Mg3CuAu2 [Cmmm, #65]
functional: DFT-r2SCAN
average Bader charge of Mg: 1.60 e
average Bader charge of Cu: -1.15 e
average Bader charge of Au: -1.82 e

Rb6MnI8 [R-3, #148]
functional: r²SCAN+U+rVV10
average Bader charge of Rb: 0.82 e
average Bader charge of Mn: 1.24 e
average Bader charge of I: -0.77 e

NbAtCl3 [Immm, #71]
functional: r²SCAN+rVV10
average Bader charge of Nb: 1.86 e
average Bader charge of At: -0.14 e
average Bader charge of Cl: -0.57 e

Co3Ga [Immm, #71]
functional: DFT-r2SCAN
average Bader charge of Co: -0.07 e
average Bader charge of Ga: 0.21 e